DFT results

We ran r2SCAN+U on Ba4Mo2O7 (space group #12) and found that its atomic volume is 17.1 Å3/atom. When Au3Cl6In (space group #148) is calculated with HSEsol, the atomic volume is 30.1 Å3/atom.